Computed values

| Crystal | Symmetry | System | Method | Remark | Result |
|---|---|---|---|---|---|
| amorphous Ta2O5 | - | one Kr atom, at one cell's bottleneck, in a ring of 6 Ta and 6 O atoms, centred 1.66 Å from the nearest atom of the undisturbed glass, closest contact Kr to O 2.50 Å | r2SCAN on r2SCAN+rVV10 geometries | not checked against measurements; a learned potential made the glass; bonds of the glass change; one of the path's saddles is unconfirmed, so the barrier may be too low | ETS − E_gas for permeation (TS: highest point of the easiest path through the glass, gas: free-gas reference state) 5.04 eV; activation energy for diffusion, from the most stable site to the top of the easiest path through the glass 3.51 eV |
| trigonal divanadium nitride | P3̄1m, No. 162 | Y in solid solution, rich limits set by the pure elements or spontaneous vacancies, ignoring other compounds | optB86b-vdW on r2SCAN geometries | the same calculation in r2SCAN missed its lab check | equilibrium activation energy for diffusion by the V vacancy mechanism, relative to its most stable site (V-rich limit) 4.98 eV; equilibrium activation energy for diffusion by the V vacancy mechanism, relative to its most stable site (N-rich limit) 3.34 eV |
| cleavage of adsorbed HCOOH to adsorbed COOH plus adsorbed H on Mo(110) precovered to 1.1 PhMe per nm² | - | 1.75 nm² cell | harmonic transition-state theory on RPBE//rev-vdW-DF2 | the barrier may be too high, as the path starts above the reactants' lowest state | log10 kf(200 °C) in s⁻¹ 12.5; log10 kf(300 °C) in s⁻¹ 12.7; log10 kf(400 °C) in s⁻¹ 12.8; log₁₀(k_−1/s⁻¹), reverse step, per site with θ = 1 for each reacting adsorbate, T = 300 °C 6.3 |
| SiH3CH3 adsorbed on Si-terminated C54-TiSi2(111) precovered with 5.9 I per nm² | - | 1.36 nm² cell | optB88-vdW//rev-vdW-DF2 | the same calculation in rev-vdW-DF2 missed its lab check on clean surfaces; the layer has a lower arrangement that the search missed | adsorption energy, with more negative values meaning stronger binding -0.44 eV |
| hexagonal lanthanum sesquioxide | - | V_O-Hf_La, charge 0, spin 1/2, on the O site with 4 La at a mean 2.39 Å, about Cs symmetry, nucleus: La with 6 O at 2.34 to 2.76 Å, 3.86 Å from the atom with the most spin | r2SCAN on HSE06 geometries | this charge is never the stable one | spin density integrated over the atom's Voronoi cell 0.121 electrons |
| MgO | Fm-3m | Pt on Mg's site, charge +1, spin 1/2, about D4h symmetry, nucleus: Mg with 6 O at 2.02 to 2.11 Å, 4.28 Å from the atom with the most spin, mean of 2 alike | HSE06 | the isotropic part lacks core polarization | ²⁵Mg HFC principal component Aii (smallest in magnitude) -4.78 MHz; ²⁵Mg principal hyperfine coupling constant of intermediate magnitude -4.78 MHz; principal value of A(²⁵Mg) with the greatest magnitude -6.65 MHz |
| antipolar Pbca phase of ZrO₂ with Ga and V substituted on 3.12% and 3.12% of the cation sites, respectively | - | stress-free, one quasi-random Zr30GaVO64 cell | HSE06 on r2SCAN+rVV10 geometries | not checked against measurements | calculated band gap Eg (counting any defect levels) 3.2 eV |
| α-cristobalite SiO2(101) with 4.9 single silanols per nm² | - | Te atom (in C3H9ClSbSiTe; bonded to Si and Sb) of the adsorbed product of the step O-SbCl2* + Te(SiMe3)2 → O-SbCl(Te(SiMe3))* + SiMe3Cl (earlier: SbCl3 binds at O-H and loses Cl as HCl), coverage 0.61 per nm² | PBEsol ΔSCF on r2SCAN+rVV10 geometries | not checked against measurements; the product may have lower forms; less sure, as electrons probably drifted into a level that the hole pulls down | core-level Te 3d5/2 binding-energy shift (relative to Te bonded to 2 Si in gaseous Te(SiMe3)2) 0.05 eV |